We ran r2SCAN+rVV10 on TiCl₄ on fluorinated bixbyite In₂O₃(111) (3.4 bridging F/nm²) (molecular adsorbate, areal density 0.56 nm⁻²) (remark: not checked against measurements; a bond of the surface opens) and found that its Ead (negative values indicate attraction to the surface) is -2.18 eV.
We ran ωB97M-V//r2SCAN+rVV10 on EtSH adsorbed on amorphous SiO2 with 4.1 OH per nm² (molecular adsorbate, areal density 0.69 nm⁻²) (remark: the same calculation in r2SCAN+rVV10 missed its lab check; one small patch, and a learned potential made the glass; the surface is metastable, as it has a lower form) and found that its Ead (negative values indicate attraction to the surface) is -0.72 eV.
We ran RPBE-D3//r2SCAN+rVV10 on 1-dimethylamino-2-methyl-2-propanol adsorbed on hydroxylated α-Al2O3(0001), with 15.3 bridging OH per nm² (molecular adsorbate, areal density 0.73 nm⁻²) (remark: not checked against measurements) and found that its Ead (negative values indicate attraction to the surface) is -1.08 eV.
When Mo(CO)₆ on Si(110) whose top Si atoms each carry one H (molecular adsorbate, areal density 0.80 nm⁻²) is calculated with RPBE-D3//r2SCAN+rVV10 (remark: not checked against measurements), the Ead (negative values indicate attraction to the surface) is -0.33 eV.